DFT results

the gas-phase reaction MoI4 → MoI3 + I by PBE0-D3(BJ) => BDE_298 221.4 kJ/mol, reaction entropy at a temperature of 298 K and a pressure of 1 bar 145 J/(mol K)
interstitial H in amorphous In-Ga oxide (In:Ga = 1:1), 180-atom sample no. 5 by r2SCAN (remark: a learned potential made the glass; not checked against measurements; the RPA puts such levels lower in energy) => level depth EC − ε(+1/-1) with each charge at its own most stable site (charge -1 limited to the hydride form) -1.14 eV
amorphous gallium-zinc oxide (2:1 Ga:Zn), O atom (bonded to 2 Ga at 1.82 to 1.83 Å), quenched structure 2, no defects by r²SCAN with semicore states (remark: such values missed their lab check; a learned potential made the glass) => oxygen-17 quadrupolar coupling C_Q 5.57 MHz
isolated neutral Sc–Kr diatomic system, lowest electronic state found, relative to the separated-atom limit by scalar-relativistic PBE0 (remark: not checked against measurements) => two-body interaction energy at 1.2 Å separation 63.85 eV, two-body interaction energy at 1.3 Å separation 44.21 eV, two-body interaction energy at 1.4 Å separation 30.91 eV, two-body interaction energy at 1.5 Å separation 21.69 eV, two-body interaction energy at 1.6 Å separation 15.22 eV, two-body interaction energy at 1.8 Å separation 7.461 eV
the gas-phase dissociation CoMe → Co + CH3 by PBE0-D3(BJ)//ωB97X-D3(BJ) (remark: not checked against measurements; the double hybrid and the other functionals disagree) => bond strength (BDE, 0 K) 2.35 eV
trisilylamine adsorbed on bare rutile SnO2(110), undissociated, 0.78 molecules/nm² by r²SCAN+rVV10 (remark: at best metastable, as a reacted form is lower in r2SCAN+rVV10) => surface distortion energy 0.75 eV, ΔE_def of the adsorbate 2.61 eV, ΔE_int of the deformed adsorbate and slab -5.13 eV, nonlocal vdW term of the adsorption energy -0.66 eV
bare copper(111), reaction BuNH2 → C4H10N* + H* (by N-H scission; BuNH2 = butylamine), A = 0.88 nm² per cell by RPBE//r²SCAN+rVV10 (remark: r2SCAN+rVV10 missed its lab check on barriers) => surface reaction barrier starting from the adsorbed state 1.66 eV, saddle-point energy relative to the isolated reactants 1.74 eV
amorphous In-Ga-Zn oxide (In:Ga:Zn = 2:1:1), In atom (neighbours O at 2.06, 2.08, 2.11 and 2.32 Å; H at 1.85 Å; nearest metal Ga at 3.14 Å; 1.84 Å from the defect) at an O vacancy holding one H (charge -1; as H on metal; the missing O was bonded to 4 In; nearest metals In at 1.9 Å, In at 2.4 Å, In at 2.7 Å, In at 2.9 Å and In at 3.5 Å) by r2SCAN (remark: not checked against measurements; a learned potential made the glass; it may ionize in a larger cell; metals trap two of the electrons, and in HSE06 such forms are almost never as stable as charge +1; without the cell's charged background, about 0.2 eV higher per unit of positive charge; with the core hole its sign may differ) => initial-state In 1s binding energy relative to the average for indium in the defect-free film 0.30 eV, defect-induced initial-state shift in the In 1s binding energy of the same atom 0.44 eV
gas-phase reaction ZnFCl⁻ → ZnCl⁻ + F by ωB97M-V//ωB97X-D3(BJ) (remark: not checked against measurements) => ΔE of dissociation at 0 K 4.01 eV
the reaction CH3CH(CH3)NC* → CH3CH(CH2)NC* + H* on Ni(111) by rev-vdW-DF2 (remark: not checked against measurements) => energy of reaction with all species adsorbed separately 0.37 eV
an isolated pair of neutral Br and Sn atoms, lowest electronic state found, head-on collision, by centre-of-mass energy by scalar-relativistic Hartree-Fock (remark: not checked against measurements) => minimum approach distance at an energy of 1 eV 1.995 Å, minimum approach distance at an energy of 3 eV 1.901 Å, minimum approach distance at an energy of 10 eV 1.714 Å, minimum approach distance at an energy of 30 eV 1.474 Å, minimum approach distance at an energy of 100 eV 1.173 Å, minimum approach distance at an energy of 300 eV 0.920 Å
gas-phase dissociative electron attachment e⁻ + Mg(NMe2)(OH) → Mg(OH) + NMe2⁻ by B2GP-PLYP-D3(BJ)//ωB97X-D3(BJ) (remark: not checked against measurements) => thermodynamic threshold (T = 0 K) 2.38 eV
N2 adsorbed on Ru(0001) by rev-vdW-DF2 => ΔZPE of adsorption 0.06 eV, net charge of the adsorbed species by Bader analysis -0.23 e, adsorption-induced work function change at a coverage of one adsorbate per 1.02 nm² 0.03 eV, highest harmonic wavenumber of the adsorbate 2135 cm-1
the gas-phase dissociative ionization e⁻ + GaFBr → GaF + Br⁺ + 2 e⁻ by PBE0-D3(BJ)//ωB97X-D3(BJ) (remark: not checked against measurements) => thermodynamic threshold (T = 0 K) 13.20 eV
short-circuited SrRuO₃(001)/wurtzite AlN(0001)/SrRuO₃(001) capacitor with SrO-terminated electrodes, t = 8 cation planes, SrRuO₃ (Pm-3m perovskite) strained to film, abrupt, single-domain by LDA on r²SCAN+rVV10 geometries (remark: the same calculation in HSE06 missed its lab check; an electrode reconstructed; carriers spilled into the film in r2SCAN+rVV10, so barriers and fields reflect a pinned band edge, not the interface) => electron Schottky barrier height with polarization pointing away from the interface 4.47 eV, electron barrier Φe at the interface with positive bound polarization charge -0.04 eV, EF − EV at the interface that the polarisation points away from -0.35 eV, hole Schottky barrier height with polarization pointing toward the interface 4.17 eV
oxygen vacancy in amorphous In–Ga–Zn–O (In:Ga:Zn = 3:1:2), realization no. 4 of the 168-atom cell by DD-PBE0 + transition-state theory with r²SCAN prefactors (remark: a learned potential made the glass; not checked against measurements; corrected for the glass's own relaxation) => Arrhenius activation energy of the defect diffusivity (q = +2, 100–400 °C) 1.78 eV, log D0 (base 10, D0 in cm²/s) from the Arrhenius relation D = D0 exp(-Ea/kT), q = +2, 100 to 400 °C -0.5
diffusion of the O vacancy in bulk monoclinic HfO2, charge +2 by PBEsol (remark: not checked against measurements; no finite-size charge correction) => migration energy 0.77 eV
Al substituting for Ni at the coincidence interface of NiAl(110) with two sheets of graphene, antisite coverage 1 atom per 1.04 nm², 9 surface cells matched to 20, twisted by 30°, graphene lattice strained 0.8% and -1.2% by RPBE+D4 (remark: the same calculation in r2SCAN missed its lab check; an idealized interface, with no sites tried inside the graphene) => per-antisite change in the ideal work of separation (Rice–Wang), NiAl fracture surface, negative if embrittling 0.02 eV
alpha-Al₂O₃ [R3̄c, rhombohedral], complex of a H interstitial defect and a C substitutional on Al, charge -1, spin 1/2, about C1 symmetry, nucleus: O with 1 C at 1.40 Å and 3 Al at 1.83 to 2.20 Å, 1.4 Å from the atom with the most spin by r²SCAN on HSE06 geometries (remark: this charge is never the stable one; in a test radical the isotropic part was over 25% off the all-electron value) => ¹⁷O isotropic hyperfine coupling constant -30.8 MHz, oxygen-17 anisotropic hyperfine constant b, defined by A∥ = a + 2b -15.3 MHz
amorphous InGaZnO4 (cooled at 3 K/ps), Zn atom (neighbours O at 1.92, 1.93 and 2.12 Å; H at 1.63 Å; nearest metal Ga at 3.03 Å; 1.63 Å from the defect) at interstitial H (charge -1; as H on metal; nearest metals Zn at 1.6 Å, In at 1.8 Å, In at 3.4 Å, In at 3.4 Å and Zn at 3.4 Å) by LAK on r²SCAN geometries (remark: such values missed their lab check; a learned potential made the glass; usually not the lowest form at this charge; includes a lasting rearrangement of the glass) => ⁶⁷Zn NMR quadrupolar coupling parameter C_Q 24.3 MHz, asymmetry parameter η of the electric field gradient tensor 0.83
the gas-phase reaction Si2H6 + NH3 → SiH2(SiH3)(NH2) + H2 by transition-state theory on ωB97M(2)//PBE0-D3(BJ) (remark: not checked against measurements; the barrier from the reactants' complex may be much higher) => log10 of the effective first-order rate constant in s⁻¹ for 100 Pa of coreactant at 200 °C -15.6, log10 of the effective first-order rate constant in s⁻¹ for 100 Pa of coreactant at 300 °C -12.3, log10 of the effective first-order rate constant in s⁻¹ for 100 Pa of coreactant at 400 °C -9.9
amorphous Ga-Zn oxide (Ga:Zn = 1:5), O atom (bonded to 1 Ga and 2 Zn; to 1 Ga and 3 Zn without the defect; 2.64 Å from the defect) at an O vacancy (charge +2; the missing O was bonded to 1 Ga and 3 Zn; nearest metals Zn at 2.3 Å, Zn at 2.4 Å, Ga at 2.7 Å, Zn at 2.7 Å and Zn at 3.2 Å) by r2SCAN (remark: such values missed their lab check; a learned potential made the glass) => oxygen-17 quadrupolar coupling C_Q 5.24 MHz, asymmetry parameter η of the electric field gradient tensor 0.23
O vacancy near the amorphous HfO₂/amorphous InGa₃Zn₂O₈ interface, distance to interface 2 = 5.0 Å, in a-InGa₃Zn₂O₈, neighbors 2 × Ga, 1 × In, EF − E_VBM(a-InGa₃Zn₂O₈) = 0, μ from the O₂ molecule by r2SCAN (remark: one site in one model; includes a wider rearrangement of the stack; not checked against measurements) => ΔHf (q = +1) 2.90 eV
germanium substituting for gallium together with added hydrogen near the amorphous Al₂O₃/amorphous InGa₃Zn₂O₈ interface, at a depth of 2.1 Å in amorphous InGa₃Zn₂O₈ from interface 1 by HISS (remark: one site in one model; one charge is only metastable; the glass itself may hold the carrier; includes a wider rearrangement of the stack; the same calculation in HSE06 missed its lab check) => (+2/+1) charge transition level above the a-InGa₃Zn₂O₈ VBM 4.48 eV
the second transition state in the aqueous oxidation of the Si-Si bond of SiH(OH)-SiH2 in the ring SiH(OH)(SiH2)4 (a cluster model of amorphous silicon) by peracetic acid, 3 further explicit waters, etchant at 1 mol/L, multistep oxidation; at this point: Si-O forms, Si-Si breaks and O-O breaks by B3LYP-D4/C-PCM => length of the Si–Si bond to the leaving group 2.426 Å, modulus of the imaginary frequency ωi 374 cm-1
amorphous SiO₂ with a surface OH concentration of 4.1 × 10¹⁴ cm⁻², etch step (*O)2Si(OH)2 + H2O(g) → (*O)Si(OH)3 + *OH (H2O breaking the Si-O back bond, with a neighbouring group of the surface as the proton's relay; once the site has reacted with 1 H2O), Si site, reactant r(Si-O) = 1.61, 1.63, 1.63, 1.63 Å, rupture of the 1.63 Å bond, A_cell = 1.45 nm² by transition-state theory on r²SCAN+rVV10 (remark: this method missed its lab check on barriers; one patch of a glass that a learned potential made; one site of one small amorphous model; the surface is metastable, as it has a lower form) => log base 10 of the number of barrier crossings per second per open site from the gas at 250 °C and 1 Torr -9.1, log base 10 of the number of barrier crossings per second per open site from the gas at 600 °C and 1 Torr -5.0, log10 of the rate constant in s⁻¹ for passage from the adsorbed state through the TS at 25 °C -18.0, log10 of the rate constant in s⁻¹ for passage from the adsorbed state through the TS at 250 °C -5.4, log10 of the rate constant in s⁻¹ for passage from the adsorbed state through the TS at 600 °C 1.2
a-InGaZnO (In:Ga:Zn = 2:1:3), In atom (bonded to 5 O; to 6 O without the defect; 3.67 Å from the defect) at an O vacancy (charge +2; the missing O was bonded to 1 In and 2 Zn; nearest metals Zn at 2.2 Å, Zn at 2.3 Å, In at 2.4 Å, Zn at 3.1 Å and In at 3.1 Å) by LAK on r²SCAN geometries (remark: such values missed their lab check, which had only other elements; a learned potential made the glass) => ¹¹⁵In quadrupolar coupling constant C_Q -165 MHz
a-InGaZnO (In:Ga:Zn = 1:1:2), O atom (bonded to 1 In, 1 Ga and 1 Zn; 2.86 Å from the defect) at interstitial H (charge +1; as a hydroxyl; nearest metals Zn at 2.3 Å, Zn at 2.5 Å, Ga at 2.5 Å, In at 2.9 Å and Ga at 3.0 Å) by LAK on r²SCAN geometries (remark: such values missed their lab check; a learned potential made the glass) => oxygen-17 quadrupolar coupling C_Q 5.28 MHz
gaseous GeCl3(NHMe)⁺, doublet, cation of: trichloro(methylamino)germane by ωB97X-D3(BJ) => germanium–chlorine distance (centre to ligand) 2.080 Å, r(Ge-N) 1.953 Å, smallest Cl–Ge–Cl bond angle 114 degrees, max. bond angle Cl-Ge-Cl 116 degrees, smallest ∠(Cl–Ge–N) 102 degrees, largest ∠Cl–Ge–N 103 degrees
In single atom on freestanding graphene with a one-hexagon pore whose 6 edge atoms are singly passivated by F, adatom binding site, substrate supercell of 72 atoms by r²SCAN+rVV10 => work function on the side with the atom 3.21 eV
the gas-phase dissociation As(OEt)3⁻ → As(OEt)2 + OEt⁻ by ωB97M-V//ωB97X-D3(BJ) (remark: not checked against measurements; the ion is at best metastable) => ΔE of dissociation at 0 K 1.44 eV
reaction WH(Cp)* → WH* + (Cp)* on W(110) by rev-vdW-DF2 (remark: this method missed its lab check) => activation energy from the adsorbed reactant 0.60 eV